Calculated properties

| formula | symmetry | system | functional | bulk modulus [GPa] |
|---|---|---|---|---|
| rhombohedral In3Zn3Ag2 | R32 | on the lattice of Ag2Zn3Al3 | PET-OMat-S (machine-learned potential) | 145 |